Crystal; Symmetry; System; Functional; Remark; Result
MoZr2SnS8; C2/m; neutral tin on the sulfur site (Sn_S) (next to 1 Sn and 2 Zr), cell size N_atoms = 24; LDA; -; near-Fermi-level density of states (DOS, window half-width ≈ 0.4 eV) 0.301 states/eV per atom
Mn3Ti; P3m1; neutral manganese monovacancy (V_Mn) (site 1 of 5), cell size N_atoms = 36; r2SCAN; doubtful; "near-Fermi-level density of states (DOS, window half-width ≈ 0.4 eV) 0.960 states/eV per atom; spin polarization near E_F 6.70 %; net magnetic moment of the simulation cell (spin only) 13.76 μB; largest on-site spin moment 3.437 μB"